Simulation summary

LDA predicts that IrNiIn4 (space group P4/mmm, no. 123) (at the lattice parameters of IrNiSn4) has an average DOS within approximately ±0.2 eV of the Fermi level of 0.478 states/eV per atom. PBEsol gives FePt4 (space group I4/m, no. 87) an average DOS within approximately ±0.2 eV of the Fermi level of 1.293 states/eV per atom, a spin polarization near EF of -12.45 %, a G_Hill of 86.70 GPa, an isotropic Young's modulus in the Voigt–Reuss–Hill (VRH) scheme of 234.1 GPa, an elastic stiffness constant C11 of 360.2 GPa and an elastic stiffness constant C12 of 196.3 GPa. HISS+SOC predicts that VPd2Au (space group P4/mmm, no. 123) (-1.5% uniaxial deformation along [100]) has an average DOS within approximately ±0.2 eV of the Fermi level of 0.415 states/eV per atom, a Fermi velocity averaged over the Fermi surface of 6.645 10⁵ m/s and a uniaxial stress σ (positive in tension) of -2.962 GPa. LDA gives Mn2FeGa (space group F-43m) (remark: doubtful) an average DOS within approximately ±0.2 eV of the Fermi level of 1.041 states/eV per atom, a Fermi velocity averaged over the Fermi surface of 1.260 10⁵ m/s, a spin polarization near EF of 86.33 % and a largest local spin magnetic moment μ_spin of 2.576 μB. vdW-DF-cx gives Rh3In (space group I4/mmm) an average DOS within approximately ±0.2 eV of the Fermi level of 1.060 states/eV per atom and a Fermi velocity averaged over the Fermi surface of 1.927 10⁵ m/s. r2SCAN predicts that La2YHf (space group Pmmm) has an average DOS within approximately ±0.2 eV of the Fermi level of 1.160 states/eV per atom, a Fermi velocity averaged over the Fermi surface of 3.218 10⁵ m/s, a Drude plasma energy ħω_p averaged over directions of 3.694 eV and an orientation-averaged ρλ product of 14.78 10⁻¹⁶ Ω m². MS1 predicts that ZnNbF6 (space group P312) has an average DOS within approximately ±0.2 eV of the Fermi level of 1.387 states/eV per atom. LDA (VWN) gives TaB4 (space group P63/mmc) an average DOS within approximately ±0.2 eV of the Fermi level of 0.267 states/eV per atom. LDA gives TiCuGa2 (space group P4/mmm, no. 123) an average DOS within approximately ±0.2 eV of the Fermi level of 0.399 states/eV per atom and a Fermi velocity averaged over the Fermi surface of 4.925 10⁵ m/s. PBEsol predicts that GeSiC (space group P3m1, no. 156) (3 GPa) has an average DOS within approximately ±0.2 eV of the Fermi level of 0.211 states/eV per atom, a Drude plasma energy ħω_p averaged over directions of 4.942 eV, an intraband plasma frequency ωp (E ∥ ab) of 5.160 eV, a c-axis unscreened plasma energy of 4.475 eV, an orientation-averaged ρλ product of 16.43 10⁻¹⁶ Ω m² and a basal-plane ρλ of 15.66 10⁻¹⁶ Ω m². HSE06 gives MgY2ScN (space group P4/mmm, no. 123) an average DOS within approximately ±0.2 eV of the Fermi level of 0.438 states/eV per atom. r²SCAN+SOC gives Fe5Pb (space group P-3m1, no. 164) an average DOS within approximately ±0.2 eV of the Fermi level of 0.498 states/eV per atom, a largest local spin magnetic moment μ_spin of 2.884 μB and a maximum absolute local orbital moment of 0.079 μB. BEEF-vdW gives BaMgCu2P2 (space group P-3m1, no. 164) an average DOS within approximately ±0.2 eV of the Fermi level of 0.075 states/eV per atom. LDA predicts that In4SnSb (space group P4mm) has an average DOS within approximately ±0.2 eV of the Fermi level of 0.455 states/eV per atom. rSCAN gives TaMoAs2 (space group Imm2, no. 44) an average DOS within approximately ±0.2 eV of the Fermi level of 0.340 states/eV per atom and a Fermi velocity averaged over the Fermi surface of 4.871 10⁵ m/s. LDA predicts that Heusler FeCo2Ge (space group Fm-3m) (+1.2% uniaxial strain along [110]) has an average DOS within approximately ±0.2 eV of the Fermi level of 1.408 states/eV per atom, a Fermi velocity averaged over the Fermi surface of 1.912 10⁵ m/s, a spin polarization near EF of -69.04 %, a largest local spin magnetic moment μ_spin of 2.542 μB, an E_strained − E_unstrained of 0.023 meV per atom and a uniaxial stress σ (positive in tension) of 0.855 GPa. HSE06 predicts that TiV2Ga3 (space group Cmmm, no. 65) has an average DOS within approximately ±0.2 eV of the Fermi level of 0.305 states/eV per atom, a G_Hill of 88.62 GPa, an isotropic Young's modulus in the Voigt–Reuss–Hill (VRH) scheme of 222.2 GPa, a ν_VRH of 0.253, a polycrystalline P-wave velocity of 6.211 km s⁻¹ and a transverse acoustic velocity vT in polycrystalline form of 3.569 km s⁻¹. r²SCAN-L predicts that VAl (space group Cmmm, no. 65) has an average DOS within approximately ±0.2 eV of the Fermi level of 0.606 states/eV per atom and a Fermi velocity averaged over the Fermi surface of 3.729 10⁵ m/s. HISS gives PtPd3 (space group Cmmm, no. 65) an average DOS within approximately ±0.2 eV of the Fermi level of 1.187 states/eV per atom and a Fermi velocity averaged over the Fermi surface of 3.582 10⁵ m/s. r²SCAN-L predicts that B2 IrAl (-1.5% uniaxial deformation along [001]) has an average DOS within approximately ±0.2 eV of the Fermi level of 0.335 states/eV per atom, a Fermi velocity averaged over the Fermi surface of 3.293 10⁵ m/s, an E_strained − E_unstrained of 2.807 meV per atom and a uniaxial stress σ (positive in tension) of -4.271 GPa. rVV10 gives ZrTiSe2Te2 (space group P3m1, no. 156) (+1% strain along [11-20], no Poisson relaxation) an average DOS within approximately ±0.2 eV of the Fermi level of 0.366 states/eV per atom, an E_strained − E_unstrained of 0.628 meV per atom and a uniaxial stress σ (positive in tension) of 0.756 GPa. HSE06 predicts that Er2BiN2 (space group I4/mmm, no. 139) (at the lattice parameters of Er2BiO2) has an average DOS within approximately ±0.2 eV of the Fermi level of 0.402 states/eV per atom, a spin polarization near EF of -57.77 % and a largest local spin magnetic moment μ_spin of 2.997 μB. LAK predicts that Ni3SnN (space group Pm-3m, no. 221) (+1.5% (111) biaxial strain) has an average DOS within approximately ±0.2 eV of the Fermi level of 0.620 states/eV per atom, an E_strained − E_unstrained of 2.781 meV per atom and an average in-plane normal stress (+ tensile, − compressive) of 2.474 GPa. r2SCAN predicts that Mn2CoGe (space group F-43m, no. 216) (-0.75% uniaxial deformation along [001]) has an average DOS within approximately ±0.2 eV of the Fermi level of 0.451 states/eV per atom, a Fermi velocity averaged over the Fermi surface of 4.254 10⁵ m/s, a spin polarization near EF of -17.53 %, a largest local spin magnetic moment μ_spin of 3.844 μB, an E_strained − E_unstrained of 0.043 meV per atom and a uniaxial stress σ (positive in tension) of -0.068 GPa. r²SCAN+SOC predicts that NbZr2 (space group P6/mmm) (on the lattice of HfZr2) has an average DOS within approximately ±0.2 eV of the Fermi level of 1.314 states/eV per atom. TM gives MgYInCu (space group F-43m, no. 216) an average DOS within approximately ±0.2 eV of the Fermi level of 0.343 states/eV per atom and a Fermi velocity averaged over the Fermi surface of 7.578 10⁵ m/s. r²SCAN+SOC predicts that WVN (space group P2/m) has an average DOS within approximately ±0.2 eV of the Fermi level of 0.478 states/eV per atom. r2SCAN predicts that Ga4AlN2As3 (space group R3m, no. 160) has an average DOS within approximately ±0.2 eV of the Fermi level of 0.092 states/eV per atom. HSE06 predicts that VMo (space group P4/nmm, no. 129) has an average DOS within approximately ±0.2 eV of the Fermi level of 0.650 states/eV per atom and a Fermi velocity averaged over the Fermi surface of 6.120 10⁵ m/s. HSE06 gives CdSn3Se4 (space group P4/mmm, no. 123) an average DOS within approximately ±0.2 eV of the Fermi level of 0.046 states/eV per atom. r2SCAN gives Ca2HfTaSb4 (space group P2/m, no. 10) an average DOS within approximately ±0.2 eV of the Fermi level of 0.451 states/eV per atom. PBEsol gives Hf2VAu (space group P4/mmm, no. 123) an average DOS within approximately ±0.2 eV of the Fermi level of 1.089 states/eV per atom, a Fermi velocity averaged over the Fermi surface of 3.156 10⁵ m/s, a G_Hill of 37.35 GPa, an isotropic Young's modulus in the Voigt–Reuss–Hill (VRH) scheme of 103.4 GPa, an elastic stiffness constant C11 of 177.0 GPa and an elastic stiffness constant C12 of 146.2 GPa.